First-principles data

At the DFT-PBEsol level, trigonal ordered Nb0.5Ta0.5N (P-3m1) shows a B_0 of 342 GPa.